{"formula": "clean β-Ga2O3(010) surface", "case": "etch step COF2(g) → COF (on 1 Ga and 1 O) + F (on 2 Ga), with the surface's Ga-O parted (COF2 breaking its C-F bond), 1.37 nm² cell", "xc": "r²SCAN+rVV10", "remark": "the surface is metastable, as it has a lower form; charges from the smooth valence density", "total Bader charge of the gas-derived atoms in the adsorbed product state [e]": -0.16}